DFT results

At the HSE06 level, a sulfur dopant on an oxygen site in tetragonal rutile SnO2 (charge +1, spin 1/2, about C2v symmetry, nucleus: Sn with 5 O at 1.91 to 2.08 Å and 1 S at 2.36 Å, 2.36 Å from the atom with the most spin) (remark: this charge is never the stable one; the isotropic part lacks core polarization) shows a principal ¹¹⁹Sn hyperfine value (smallest in size) of 105 MHz, a principal ¹¹⁹Sn hyperfine value (middle in size) of 108 MHz and a principal ¹¹⁹Sn hyperfine value (largest in size) of 118 MHz. According to r2SCAN on HSE06 geometries, a vacancy–hafnium defect pair (V_Al–Hf_Al) in alpha-Al2O3 (space group R-3c, No. 167) (charge 0, spin 1, about C1 symmetry, nucleus: O with 4 Al at 1.85 to 2.10 Å, 5.55 Å from the atom with the most spin) (remark: in a test radical the isotropic part was over 25% off the all-electron value) has an isotropic ¹⁷O hyperfine coupling a of -20.0 MHz and an axial ¹⁷O hyperfine coupling b (A∥ = a + 2b) of -12.8 MHz. At the HISS level, an O vacancy with added 2 H near the interface of orthorhombic Hf0.5Zr0.5O2(100) on amorphous SiO2 (1.8 Å into the orthorhombic Hf0.5Zr0.5O2 from interface 1) (remark: one site in one model; a metastable level in HSE06; a nearby site is lower; a lower state of another sort isn't counted; the same calculation in HSE06 missed its lab check) shows a transition level above valence band of orthorhombic Hf0.5Zr0.5O2 (+2/+1) of 5.32 eV. At the r2SCAN level, a Zn atom (neighbours O at 1.92, 2.00, 2.14 and 2.41 Å; H at 1.61 Å; nearest metal Zn at 2.92 Å; 1.61 Å from the defect) at interstitial H (charge -1; as H on metal; nearest metals Zn at 1.6 Å, Zn at 1.6 Å, Zn at 2.8 Å, Zn at 2.9 Å and Zn at 3.2 Å) in amorphous oxide of Ga and Zn in the atomic ratio 1:5 (remark: such values missed their lab check; a learned potential made the glass; usually not the lowest form at this charge; includes a lasting rearrangement of the glass) shows a quadrupole coupling C_Q of ⁶⁷Zn of -19.8 MHz and a field-gradient asymmetry η of 0.60. At the r2SCAN on HSE06 geometries level, an oxygen–germanium defect pair (O_N–Ge_Al) in wurtzite AlN (space group P6_3mc, No. 186) (charge -1, spin 1/2, about C1 symmetry, nucleus: Al with 1 O at 1.84 Å and 3 N at 1.90 to 1.96 Å, 2.77 Å from the atom with the most spin) (remark: this charge is never the stable one) shows a net spin on the atom (in its Voronoi cell) of 0.121 electrons. According to HSE06, an oxygen–tungsten defect pair (O_i–W_Hf) in Hf1 O4 Zr1 (space group Pc, No. 7) (polar orthorhombic phase, Hf and Zr in alternate (001) planes, charge -2, spin 1, about C1 symmetry, nucleus: W with 7 O at 1.98 to 2.28 Å, part of the defect and with the most spin) (remark: transition-metal guests' couplings missed their lab check; much of the isotropic part may be the PAW potential's error; the PAW potential made test molecules' isotropic parts too large; the orbital term is left out, and may be large; the isotropic part lacks core polarization; in a test radical the isotropic part was over 25% off the all-electron value) has an isotropic ¹⁸³W hyperfine coupling a of -151 MHz. According to rev-vdW-DF2, solid Ba(C11H14F6NO3)2 (C11H14F6NO3 has SMILES CCOCCOCCN=C(C=C([O-])C(F)(F)F)C(F)(F)F) (molecular crystal, space group P21, 4 formula units per primitive cell) (remark: this method missed its lab check on differences between like compounds; this functional's sublimation energies depend on the pseudopotentials) has a static sublimation energy (no vibrations) of 187.3 kJ/mol, a sublimation enthalpy at 298 K (estimated as the static energy minus 2RT) of 182.3 kJ/mol, an energy to separate the crystal into unrelaxed molecules of 205.9 kJ/mol and an energy change of a free molecule on relaxing from its shape in the crystal of -18.6 kJ/mol. At the DD-RSH-CAM level, a chlorine interstitial in α-Bi2Se3 (remark: the guest may have taken a host atom's site) shows a distance from the Cl atom to its nearest neighbour, Bi (charge -1) of 2.50 Å. At the LAK on r2SCAN geometries level, an O atom (bonded to 4 In and 1 Zn; to 3 In and 1 Zn without the defect; 2.56 Å from the defect) at an O vacancy holding one H (charge +1; as H on metal; the missing O was bonded to 2 In and 2 Zn; nearest metals In at 1.8 Å, In at 2.1 Å, Zn at 2.4 Å, Zn at 2.7 Å and Zn at 2.9 Å) in amorphous phase of In-Ga-Zn-O with 5:1:6 cation stoichiometry (remark: such values missed their lab check; a learned potential made the glass; includes a lasting rearrangement of the glass) shows a quadrupole coupling C_Q of ¹⁷O of 1.25 MHz. According to harmonic transition-state theory on RPBE//rev-vdW-DF2, the reaction Rh(hfac)(CO)2* → Rh(CO)2* + hfac* on Rh(211) precovered with 5.6 CO per nm² (1.78 nm² cell, hfac: hexafluoroacetylacetonate) (remark: the barrier may be too high, as the path starts above the reactants' lowest state; DFT didn't follow the whole path; may be too fast, as any rise to the separated fragments isn't counted; the reactant is unbound in this method, so this means little) has a log10 of the forward rate constant in s⁻¹ (200 °C) of 0.8, a log10 of the forward rate constant in s⁻¹ (300 °C) of 3.0 and a log10 of the forward rate constant in s⁻¹ (400 °C) of 4.6. According to r2SCAN molecular dynamics, the recoil ejection of SiF from the surface of Si(100)-(2×1), with one Cl on each dimer atom, then modified (Cl replaced by F: 0.8 per nm²) (kick along the outward normal to the group SiF as a whole, which has 3 Si-Si bonds to the surface and whose Si lies 1.95 Å below the highest atom, 1.18 nm² cell at 0 K, one trajectory after a recoil of 8.288 eV) has a greatest force pulling the SiF back of 4.81 eV/Å, a rise of the SiF at the greatest force of 1.18 Å, an angle of its flight from the normal (as the SiF comes clear) of 16 degrees, a kinetic energy of its lateral motion (as the SiF comes clear) of 0.06 eV, a kinetic energy of its rotation and vibration (as the SiF comes clear) of 0.16 eV and a kinetic energy of the slab (as the SiF comes clear) of 0.62 eV. At the DD-r2SCAN level, a phosphorus–beryllium defect pair (P_C–Be_Si) in 4H-SiC (in its lowest form at each charge) (remark: not checked against measurements) shows a transition level above valence band (0/-1) of 0.90 eV, a pressure coefficient of the transition level's height above the valence band (0/-1) of 9 meV/GPa and a pressure coefficient of the transition level's depth below the conduction band (0/-1) of -6 meV/GPa.